DFT results

| crystal | space group | functional | remark | computed band gap [eV] | experiment |
|---|---|---|---|---|---|
| ordered Sn0.25Ge0.25Si0.5H | #6 | HSE06 | - | 1.81 | - |
| Mg16NiTi15O48 | R3 | evGW0 | - | 3.50 | - |
| Sb8Se3S9 | P-1 | HSE06+D3 | - | 1.63 | - |
| Cu16Zn7GeSi8Te16S16 | #3 | r²SCANh | - | 1.57 | - |
| Zn4PS2Cl | #121 | HSE06 | - | 2.82 | - |
| ordered Ge0.875Si0.125O2 | #47 | HSE06 | - | 4.07 | - |
| Lu7NiPt16Cu8 | #139 | r2SCAN | - | 0.00 | - |
| Li4Ga7Nb5O10 | #187 | r2SCAN | - | 0.00 | - |
| CuGaAl2As2S2 | #115 | HSE06 with spin-orbit coupling | - | 1.92 | - |
| LiAlSiC2 | #14 | HSE06 | - | 2.51 | - |
| FeInTeO6 | #150 | r²SCAN+rVV10 | - | 1.90 | - |
| C4H2B3N3 | #160 | HSE06 | - | 3.45 | - |
| Na2SO4 | Fddd | HSE06 | - | 7.26 | - |
| chalcopyrite CuGaTe2 | #122 | DD-r²SCANH with spin-orbit coupling | - | 0.99 | band gap = 1.18 eV (chalcopyrite) |
| ordered Mg0.25Zn0.75Po | #215 | r²SCAN+rVV10 | without spin-orbit coupling | 0.47 | - |
| RaSnO3 | P63/mmc | HSE06 | - | 2.78 | - |